{"formula": "trigonal GaZr₂S₃", "sg": "P3̄m1, trigonal", "case": "pressure: 0.5 GPa", "xc": "PBE", "density of states within about 0.2 eV of the Fermi level [states/eV per atom]": 0.293}
{"formula": "rock-salt CaS", "sg": "Fm-3m", "case": "+2.4% biaxial strain in the (111) plane, other dimensions held", "xc": "PET-OMat-S (machine-learned potential)", "energy relative to the unstrained cell [meV/atom]": 10.42, "mean in-plane stress, positive in tension [GPa]": 2.877}
{"formula": "tetragonal ordered Hf₀.₂₅Ti₀.₂₅Zr₀.₅O₂", "sg": "I4̄2m, tetragonal", "case": "biaxially strained by +0.75% in the (110) plane", "xc": "PET-OMat-S (machine-learned potential)", "energy relative to the unstrained cell [meV/atom]": 0.565, "mean in-plane stress, positive in tension [GPa]": 1.007}
{"formula": "cubic PdSi", "sg": "F4̄3m, cubic", "case": "pressure: 12 GPa", "xc": "PBE", "remark": "without LO-TO splitting", "highest zone-center phonon [cm⁻¹]": 382}